Simulation summary

orthorhombic MgGeAsP [I2<sub>1</sub>2<sub>1</sub>2<sub>1</sub>], wavelength: 470, thickness: 500, diameter: 20, bias: 1.2, gap: HSE06, bands: semilocal | a photodiode's simulation (drift-diffusion, with HSE06's gap and AMSET on r²SCAN's bands) | quantum efficiency under 470 nm illumination: 100 % | photodiode saturation current density: 5752.5 A/cm²